formula	case	functional	remark	ΔQ relative to Ru self-diffusion (ΔEm − Eb, vacancy mechanism, Eb > 0 for attraction) [eV]
Pd substituting for Ru in amorphous Ru50Ti50	site-averaged	PBEsol on r²SCAN geometries	the same calculation in r2SCAN missed its lab check; a learned potential made the glass; sites were chosen for an easy hop of the host's atom	-0.33
Zn substituting for Ru in amorphous Ru50Zr50	site-averaged	r²SCAN	this method missed its lab check; a learned potential made the glass; some hops differ from the host atom's; sites were chosen for an easy hop of the host's atom	0.19
Re substituting for Ru in amorphous Ru50Ti50	site-averaged	PBEsol on r²SCAN geometries	the same calculation in r2SCAN missed its lab check; a learned potential made the glass; sites were chosen for an easy hop of the host's atom	0.02